{"compound": "O segregants at the asymmetric 52.2° Σ75 (3 -4 0)/(2 -11 10) grain boundary in fcc Rh", "system": "lowest arrangement found, 3.69 solute atoms per nm²", "method": "LAK + Landauer transport", "remark": "the same calculation in r2SCAN missed its lab check on pure metals' clean boundaries; the solute changed the boundary's structure; a lower structure may exist", "specific resistance added to the clean boundary's [fΩ m²]": 0.092, "specific resistance [fΩ m²]": 0.494, "mean electron reflection probability (incident from the (3 -4 0) grain) [%]": 53.8, "mean electron reflection probability (incident from the (2 -11 10) grain) [%]": 53.5, "Landauer conductance per area [×10¹⁵ S/m²]": 1.086}
{"compound": "cleavage of the Si–N bond of the silicon nitride cluster model Si(NH2)2(OH)-NH2 by HF in aqueous solution", "system": "3 further explicit waters, etchant at 1 mol/L, associative path", "method": "LC-ωPBE-D3(BJ)/SMD//B3LYP-D4", "remark": "this method missed its lab check; ωB97M-V's Si-N barriers are far below those from measured etch rates", "Gibbs energy barrier at 25 °C (largest rise from the reactants or any minimum reached first) [kJ/mol]": 24.2, "log10 of the Eyring rate per bond in s⁻¹ (25 °C, 1 mol/L of etchant)": 8.6}
{"compound": "an isolated pair of neutral Si and As atoms", "system": "lowest electronic state found, head-on collision, by centre-of-mass energy", "method": "scalar-relativistic r2SCAN", "remark": "not checked against measurements", "distance of closest approach (at 1000 eV) [Å]": 0.4869, "distance of closest approach (at 3000 eV) [Å]": 0.3216}
{"compound": "reaction MoHCp2* → MoCp2* + H* on Si-terminated Mo3Si(110)", "method": "optB88-vdW//rev-vdW-DF2", "remark": "this method puts whole depositions too far uphill", "reaction energy (each species adsorbed separately) [eV]": 0.19}
{"compound": "restructured amorphous Si3N4 surface bearing NH2 and NH following uptake of 5.2 HF per nm²", "system": "reaction HF(g) → HF(surface, split or whole), 1.16 nm² cell", "method": "RPBE//r2SCAN+rVV10", "remark": "not checked against measurements; a rebuilt layer, which a real surface needn't reach; its edge-sharing tetrahedra may be unusually reactive; one patch of a glass that a learned potential made", "mean reaction energy (from zero up to this coverage) [eV]": -1.64, "mean reaction energy (from 3.4 per nm² up to this coverage) [eV]": -1.57}
{"compound": "P21/c-phase Hf0.5Zr0.5O2 with 12.5% of cation sites La, 6.25% of cation sites Si and 3.12% of O sites vacant to compensate charge", "system": "stress-free, one quasi-random Hf13Zr13La4Si2O62 cell", "method": "r2SCAN+rVV10", "density [g/cm³]": 7.379, "effective polar phonon frequency [cm-1]": 320}
{"compound": "wurtzite AlN", "space_group": "P63mc", "system": "C on Al's site, charge +1, no free-carrier scattering, 1e20 defects/cm³, averaged over directions", "method": "r2SCAN + T-matrix and Boltzmann transport", "remark": "this method missed its lab check on dopants that give free carriers; the defect's scattering is probably a little low", "reduction of the lattice thermal conductivity at 300 K [%]": 29, "added thermal resistivity at 300 K [m K/kW]": 1.2}
{"compound": "interface between SiO2 and Si(001)", "system": "Si dangling bond (backed by three Si, a model of the Pb1 centre) near the interface, 0.6 Å into the Si from interface 2, total charge 0, reaction: Si-H + H′2 → Si-H′ + HH′", "method": "HISS", "remark": "one path at one site in one model; the same calculation in HSE06 missed its lab check", "energy of the initial state relative to the neutral passivated site alone and H2 in the gas [eV]": 0.35, "energy of the transition state relative to the neutral passivated site alone and H2 in the gas [eV]": 3.08, "energy of the final state relative to the neutral passivated site alone and H2 in the gas [eV]": 0.17}
{"compound": "Mo-substitutional Ni in freestanding ML 2H-MoSe2", "method": "dielectric-dependent range-separated hybrid r2SCAN", "remark": "such values missed their lab check", "transition level above valence band (+1/0) [eV]": 0.50, "transition level below conduction band (+1/0) [eV]": 1.93, "transition level relative to the vacuum level (+1/0) [eV]": -5.48, "transition level above valence band (0/-1) [eV]": 1.59, "transition level below conduction band (0/-1) [eV]": 0.85, "transition level relative to the vacuum level (0/-1) [eV]": -4.40}
{"compound": "amorphous oxide with a metal composition of In:Ga:Zn = 2:1:1", "system": "In atom (bonded to 6 O at 2.08 to 2.26 Å), defect-free, quenched sample 2", "method": "r2SCAN with semicore states", "remark": "such values missed their lab check, which had only other elements; a learned potential made the glass", "quadrupole coupling C_Q of ¹¹⁵In [MHz]": 192}
{"compound": "bare amorphous InGaZnO4 substrate", "system": "surface O atom (bonded to 2 Ga, and to In of the adsorbate; 0.4 Å below the adsorbate-free surface's top heavy atom) beside intact adsorbed InEt3, coverage 0.86 per nm²", "method": "PBEsol ΔSCF on r2SCAN+rVV10 geometries", "remark": "its lab check passed, but had no case like this; one small patch, and a learned potential made the glass; at best metastable, as a reacted form is lower", "core-level O 1s binding energy (from the vacuum level of the adsorbate-free surface, calibrated to one measured line) [eV]": 536.54, "core-level O 1s binding-energy shift (relative to the substrate's own line) [eV]": 0.46}
{"compound": "Ru(0001), with a quarter layer of O in hcp hollows (2×2)", "system": "Cl atom (bonded to Si; one of 3 alike) of intact adsorbed SiCl4, coverage 0.99 per nm²", "method": "r2SCAN on r2SCAN+rVV10 geometries", "remark": "at best metastable, as a reacted form is lower", "Bader charge of Cl (ground state) [e]": -0.72, "Bader charge of Cl (with the core hole, counting its charge) [e]": -0.05, "adsorbate's gain of Bader electrons with the core hole (which overstates the charge transfer)": 0.49}
{"compound": "pristine (100) surface of TiN", "system": "reaction iPrOH → C3H7O* + H* (by C-H scission, with the H going to the surface's N; iPrOH = isopropanol), 1.16 nm² cell", "method": "rev-vdW-DF2//r2SCAN+rVV10", "remark": "not checked against measurements; its electronic state is in doubt", "reaction energy (from the separated reactants to the adsorbed products) [eV]": 0.33}
{"compound": "gas-phase dissociation Fe(iPr-amd)⁺ → Fe + iPr-amd⁺ (rearranged)", "system": "iPr-amd: N,N'-diisopropylacetamidinato", "method": "ωB97M-V//ωB97X-D3(BJ)", "remark": "not checked against measurements", "dissociation energy at 0 K [eV]": 2.56}
{"compound": "gaseous SiCl2(Me-amd)", "system": "name: dichloro(N,N'-dimethylacetamidinato)silicon", "method": "ωB97M-V//ωB97X-D3(BJ)", "remark": "not checked against measurements", "adiabatic electron affinity (the anion is rearranged) [eV]": 2.26}
{"compound": "SiH3 adlayer on the Si-terminated TiSi(210) surface (b < c < a)", "system": "0.97 nm² cell", "method": "optB88-vdW//rev-vdW-DF2", "remark": "not checked against measurements", "mean formation energy per adsorbate (8.2 per nm², against SiH4(g) and H2(g)) [eV]": -0.34}
{"compound": "amorphous oxide with a metal composition of In:Ga:Zn = 10:1:1", "system": "In atom (neighbours O at 2.11, 2.11, 2.11, 2.23, 2.26 and 2.30 Å; nearest metal Ga at 3.02 Å; 5.13 Å from the defect) at an O vacancy (charge +1; the missing O was bonded to 2 In and 1 Ga; nearest metals Ga at 2.0 Å, In at 2.3 Å, In at 2.7 Å, Zn at 3.6 Å and Ga at 3.8 Å)", "method": "DFT-r2SCAN", "remark": "not checked against measurements; a learned potential made the glass; this method's Ga and In couplings were 30 to 70% too small in two measured radicals; the isotropic part lacks core polarization; this form is never the stable one in HSE06", "isotropic ¹¹⁵In hyperfine coupling [MHz]": 61.4, "principal ¹¹⁵In hyperfine value (smallest in size) [MHz]": 58.3, "principal ¹¹⁵In hyperfine value (middle in size) [MHz]": 58.7, "principal ¹¹⁵In hyperfine value (largest in size) [MHz]": 67.2}
{"compound": "pseudomorphic Pd overlayer on Mg(0001)", "method": "RPBE", "remark": "the same calculation in r2SCAN+rVV10 missed its lab check on wetting; this method wrongly makes the bulk metal magnetic", "energy per atom to add monolayer 1 from the unstrained bulk metal (negative if it wets) [eV]": -0.34, "energy per atom to add monolayer 2 from the unstrained bulk metal [eV]": 0.51, "energy per atom to add monolayer 3 from the unstrained bulk metal [eV]": 0.23, "change in surface energy from the first monolayer, against the bulk metal [J/m²]": -0.61}
{"compound": "zinc-blende AlAs", "space_group": "F-43m", "system": "H on As's site", "method": "DFT-r2SCAN", "distance from the H atom to its nearest neighbour, Al (charge -2) [Å]": 1.62, "displacement of the H atom from the lattice site (charge -2) [Å]": 1.10}
{"compound": "SiO2", "space_group": "#152", "system": "cleavage on the (10-11) plane, α-quartz structure, a corrugated cut whose sides interlock by 0.76 Å, with O outermost on both sides", "method": "HSE06 on r2SCAN geometries", "remark": "not checked against measurements; the slab may have begun to change phase, so it may depend on the thickness; the indices depend on the axes' setting, which may be turned 180° about c from the usual one", "relaxed work of separation (both faces together, in the 1×1 cell) [J/m²]": 2.18}
{"compound": "adsorbed Al(CH3)2Cl on Al-terminated θ-CuAl2(001)", "method": "detailed balance with unit sticking on rev-vdW-DF2", "remark": "this method missed its lab check on binding energies", "log10 of the desorption rate constant in s⁻¹ (200 °C)": 3.7, "log10 of the desorption rate constant in s⁻¹ (300 °C)": 6.0, "log10 of the desorption rate constant in s⁻¹ (400 °C)": 7.6}
{"compound": "Si(100)-(2×1):H (one H on each dimer atom) after adsorbing 2.5 HF per nm²", "system": "1.18 nm² cell", "method": "r2SCAN+rVV10", "remark": "a rebuilt layer, which a real surface needn't reach", "number of broken back bonds in the cell": 3}
{"compound": "monoclinic (P21/c) ZrO2 with Al on 6.25% of the cation sites, Y on 6.25% of the cation sites and compensating vacancies on 3.12% of the O sites", "system": "stress-free, one quasi-random Zr28Al2Y2O62 cell", "method": "r2SCAN+rVV10", "monoclinic angle [degrees]": 99.3, "volume per cation site [Å³]": 35.12}
{"compound": "reaction CCCC* → 2 C2* on Si-terminated MnP-type RhSi(011) (axes b < a < c)", "method": "rev-vdW-DF2", "remark": "not checked against measurements", "reaction energy (each species adsorbed separately) [eV]": 0.84}